Simulation summary

With r2SCAN+rVV10, for the best-conducting or the mean polarisation, we obtain for Na3Sc4NbO6N2 (R-3m) a lowest plasmon excitation energy (polarization-averaged or polarized along the best-conducting direction) of 1.67 eV.

With DFT-r2SCAN, we obtain for Al₂ZnPd₃ (No. 51) a ρ of 8.60 g/cm^3, a crystal binding energy relative to isolated atoms of 4.29 eV per atom and a D(E_F) of 0.331 per eV per atom.

Calculations on the (1 2 1) face of CoCaO₃ (No. 62) with DFT-r2SCAN yield a surface energy γ of 0.83 J/m^2.

Calculations on Zn3Se2Cl2 (P-4m2) with DD-RSH-CAM with spin-orbit coupling yield a calculated lowest direct band-to-band transition energy minus band gap in DD-RSH-CAM of 0.00 eV.

Calculations on ZnLa₂O₂ (No. 139) with DFT-r2SCAN yield an enthalpy of formation of -2.49 eV per atom.

Calculations on ZnCuLuTe₃ (No. 160) with r2SCAN+rVV10 yield a bulk modulus B_0 of 56 GPa.

Calculations on the (017) surface of TiTa5W5B2 (Amm2) with DFT-r2SCAN yield a surface energy γ of 3.45 J/m^2.

Calculations on PtLiTe (No. 216) with r2SCAN+rVV10 yield a ρ of 9.44 g/cm^3, an energy relative to competing phases of 81 meV/atom, a crystal binding energy relative to isolated atoms of 4.06 eV per atom and a D(E_F) of 0.44 per eV per atom.

Calculations on Ta₂Au₃Cu₃Te₈ (No. 160) (temperature: 300) with Boltzmann equation in r2SCAN yield a direction-averaged lattice contribution to the thermal conductivity at 300 K from Boltzmann transport theory at the r2SCAN level of 1.84 W/(m·K), a worst-direction phonon thermal conductivity k_ph at 300 K (Boltzmann transport, r2SCAN) of 1.83 W/(m·K), a κ_L,max/κ_L,min at 300 K (r2SCAN, BTE) of 1.00, an average phonon linewidth-to-frequency ratio at 300 K from the Boltzmann transport equation with r2SCAN of 2.77 % and a proportion of κ_L due to wave-like phonon tunnelling at 300 K (Boltzmann equation, r2SCAN) of 2.80 %.

Calculations on MgPTe₃ (No. 148) with DFT-r2SCAN yield a net magnetic moment μ of 0.00 μB per atom.

Calculations on Al₄MgSiP₆ (No. 113) (temperature: 300) with DFT-r2SCAN yield a phonon thermal conductivity κ_ph in the direction where it is highest, from the Boltzmann equation with r2SCAN at 300 K of 47.16 W/(m·K), a direction-averaged phonon thermal conductivity of the isotopically pure crystal at 300 K from the Boltzmann transport equation with r2SCAN of 45.46 W/(m·K), a Γ_4ph/Γ_total of heat-carrying phonons at 300 K (r2SCAN, BTE) of 6.5 %, a mean free path above which phonons carry half of the heat at 300 K (Boltzmann transport, r²SCAN) of 306.3 nm, a lattice thermal conductivity along the a axis at 300 K from the Boltzmann transport equation with r2SCAN of 47.16 W/(m·K) and a r2SCAN lattice thermal conductivity κ_L in the b direction at 300 K from the phonon Boltzmann equation of 47.16 W/(m·K).

With vdW-DF-cx, we obtain for La2SnTe7 (Cmmm) a ρ of 6.76 g/cm^3, an energy relative to competing phases of 26 meV/atom and a D(E_F) of 0.33 per eV per atom.